Calculated properties

| Formula | System | Method | Remark | Result |
|---|---|---|---|---|
| a-InGaZnO₄ obtained at a quenching rate of 270 K ps⁻¹ | O atom (bonded to 1 In, 1 Ga and 1 Zn at 1.92 to 2.08 Å), sample 8, generated by quenching, no defect introduced | r2SCAN with semicore states | such values missed their lab check; a learned potential made the glass | quadrupole coupling C_Q of ¹⁷O 3.93 MHz |
| amorphous 1:1:2 indium-gallium-zinc oxide | O atom (bonded to 1 In, 1 Ga and 1 Zn; 2.83 Å from the defect) at an O vacancy holding two H (charge 0; as two H on metals; the missing O was bonded to 1 In, 1 Ga and 2 Zn; nearest metals In at 1.9 Å, Zn at 2.4 Å, Zn at 2.4 Å, Ga at 2.7 Å and Zn at 3.4 Å) | DFT-r2SCAN | such values missed their lab check; a learned potential made the glass; includes a lasting rearrangement of the glass | quadrupole coupling C_Q of ¹⁷O 5.01 MHz; field-gradient asymmetry η 0.07 |
| indium zinc oxide (amorphous, 1 In per 3 Zn) | O atom (bonded to 4 Zn; 3.09 Å from the defect) at an O vacancy holding one H (charge +1; as H on metal; the missing O was bonded to 2 In and 1 Zn; nearest metals Zn at 1.8 Å, In at 2.1 Å, Zn at 2.7 Å, In at 2.7 Å and Zn at 2.9 Å) | DFT-r2SCAN | such values missed their lab check; a learned potential made the glass; includes a lasting rearrangement of the glass | quadrupole coupling C_Q of ¹⁷O 1.25 MHz; field-gradient asymmetry η 0.35 |
| amorphous In-Ga-Zn oxide (In:Ga:Zn = 2:1:1) | O atom (bonded to 3 In; 3.53 Å from the defect) at an O vacancy holding two H (charge 0; as two H on metals; the missing O was bonded to 3 In and 1 Zn; nearest metals In at 2.0 Å, In at 2.2 Å, In at 2.3 Å, Zn at 3.1 Å and Ga at 3.6 Å) | LAK on r2SCAN geometries | such values missed their lab check; a learned potential made the glass | quadrupole coupling C_Q of ¹⁷O 2.96 MHz |